DFT results

compound, space group, case, theory, DOS within ~0.2 eV of EF [states/eV per atom], average Fermi velocity [10⁵ m/s], strain energy [meV atom⁻¹], average in-plane stress (tensile positive) [GPa]
PbGe, "F-43m, no. 216", +0.75% biaxial strain in the (110) plane, PBE, 0.199, 7.698, 0.757, 0.555